Formula	Symmetry	Theory	Result
MgHf2C	P63/mmc	r2SCAN	unscreened Drude plasma frequency ħω_p 4.09 eV; minimum unscreened plasma energy over polarizations 2.27 eV; lowest volume plasmon energy E_p 15.22 eV; plasmonic figure of merit −ε′/ε″ at 633 nm 0.12; solar absorptance at zero transmittance 47 %; daylight transmittance of a 10 nm film 37 %
Al₂Pd₈B	C2/m	r2SCAN	unscreened Drude plasma frequency ħω_p 4.62 eV; minimum unscreened plasma energy over polarizations 4.41 eV; plasmonic figure of merit −ε′/ε″ at 633 nm 0.28; solar absorptance at zero transmittance 36 %; daylight transmittance of a 10 nm film 26 %; hyperbolic window width 0.00 eV